{"formula": "Cu7Ge3", "sg": "C2/m", "xc": "r2SCAN", "theoretical density [g/cm³]": 8.62, "energy relative to the most stable decomposition products [meV/atom]": 87, "cohesive energy [eV atom⁻¹]": 3.80, "N(EF) [per eV per atom]": 0.29}
{"formula": "CaCu6Ga6", "sg": "Immm", "xc": "r2SCAN", "magnetic moment [μ_B/atom]": 0.0}
{"formula": "cubic B3Co10Fe", "sg": "Fm-3m, no. 225", "case": "interstitial fluorine (F(i))", "xc": "r2SCAN", "remark": "with a doubt in its output", "binding energy for single-F insertion [eV]": 1.12}
{"formula": "AgBi24Te23Se24", "sg": "P1", "xc": "r2SCAN+rVV10", "magnetic moment [μ_B/atom]": 0.0}
{"formula": "tetragonal Be7CaSb16Sn8", "sg": "I-4, no. 82", "xc": "HSEsol", "computed VBM–CBM gap [eV]": 0.6}
{"formula": "hexagonal Pt2Sn3", "sg": "P6_3/mmc, no. 194", "case": "(10-10) face, slab: large", "xc": "RPBE", "RPBE-calculated oxygen adsorption energy ΔE_O* [eV]": 1.31, "CO adsorption energy using the revised PBE functional of Hammer, Hansen and Nørskov [eV]": -0.59, "energy of adsorption of O minus that of CO using the Hammer–Hansen–Nørskov revised PBE (RPBE) functional [eV]": 1.894}
{"formula": "rhombohedral HfLaN2", "sg": "R-3m, no. 166", "xc": "r2SCAN", "magnetic moment [μ_B/atom]": 0.0}
{"formula": "ordered inverse spinel dimagnesium titanate", "case": "(1 1 0) face", "xc": "r2SCAN", "remark": "on (110), next to Mg and O", "activation barrier Ea for H2(ads) dissociation calculated with the r2SCAN functional [eV]": 0.61, "DFT-r2SCAN reaction barrier for H2 dissociation starting from the free molecule and clean surface [eV]": 0.475, "energy of the H2 dissociation transition state with the r2SCAN functional [eV]": 0.48}
{"formula": "trigonal N4O2Zr9", "sg": "P-3c1, no. 165", "case": "(10-13) face", "xc": "r2SCAN", "work function [eV]": 2.8}
{"formula": "Mn2Pd7Sn3", "sg": "P-3m1", "case": "(01-13) surface", "xc": "r2SCAN", "work function [eV]": 4.5}
{"formula": "monoclinic Ge5Te6", "sg": "C2, no. 5", "case": "(0 0 1) face", "xc": "r2SCAN", "remark": "may be polar", "specific surface energy [J/m²]": 0.2}
{"formula": "chalcopyrite copper gallium ditelluride", "sg": "I-42d, no. 122", "xc": "the study of doping limits (r2SCAN+rVV10, against HSE06's band edges)", "p-type doping limit above the VBM [eV]": -0.41, "n-type Fermi-level pinning position below the conduction band edge [eV]": 0.76, "larger of the doping-limit offsets EC − E_lim(n) and E_lim(p) − EV [eV]": 0.76}
{"formula": "monoclinic Nb2PdTe6", "sg": "C2/m, no. 12", "case": "(0 0 1) face", "xc": "r2SCAN+rVV10", "specific surface energy [J/m²]": 0.3}
{"formula": "hexagonal Ba2FLa3O12Si3", "sg": "P6_3/m, no. 176", "xc": "r2SCAN", "electronic dielectric permittivity εel (r2SCAN meta-GGA)": 3.28}
{"formula": "hexagonal Ga2STe", "sg": "P-6m2, no. 187", "xc": "HSE06", "computed smallest direct band-gap energy Eg,dir [eV]": 0.67, "computed band gap with SOC [eV]": 0.33}
{"formula": "monoclinic CdMgO4Zn2", "sg": "Pm, no. 6", "xc": "r2SCAN", "shear modulus μ [GPa]": 34, "Young modulus [GPa]": 95}